Crystal	Symmetry	System	Theory	Density of states N(E) averaged over approximately E_F ± 0.4 eV [states/eV per atom]
Sb4Se3	C2/m	-	LAK	0.111
FeSi₂	P4/mmm	substitutional Re impurity at the Si site, 1 in 16	revTPSS	0.453